According to DFT-PBE, AlRuBi2O6 (space group Fm-3m) (remark: doubtful) has a magnetic moment of 0.1 μB per atom.
At the rev-vdW-DF2 level, GeZnS2 (space group P4mm) (6 GPa) shows a density of states within about 0.2 eV of the Fermi level of 0.268 states/eV per atom and a mean Fermi velocity of 4.626 10⁵ m/s.
At the r2SCAN+rVV10 level, AlB7P8 (space group P-6m2) (remark: doubtful: so small a gap may close between the k-points) shows a calculated band gap of 0.1 eV.
At the SevenNet-l3i5+D3(BJ) (machine-learned potential) level, Mn3NiLi2O8 (space group R-3m) (under biaxial strain of +1% in the (0001) plane, other dimensions fixed) (remark: not the ground state) shows an energy relative to the unstrained cell of 1.823 meV/atom and a mean in-plane stress, positive in tension of 2.833 GPa.